Computed values

Q: What does r2SCAN give for NbVSn2O8 (space group Immm)?
A: The crystal density is 6.040 g/cc, the mean nearest-neighbour distance is 1.995 angstrom, the cell parameter a is 6.243 angstrom, the b is 6.669 angstrom, the lattice parameter c is 6.725 angstrom and the average distance from Sn to its 6 nearest neighbors is 2.063 angstrom.